Calculated properties

PBEsol predicts that the Si supercell with 1 Si removed and 2 B, 1 F and 1 H inserted (q = −1, structure 462253) has an energy from the start of -0.32 eV.